Within r²SCAN+rVV10, NiPtTe3 (space group R-3m) is found to have a shortest Ni–Ni distance of 2.51 Å, a distance between the nearest nickel and tellurium atoms of 2.53 Å and a distance between the nearest platinum and tellurium atoms of 2.67 Å.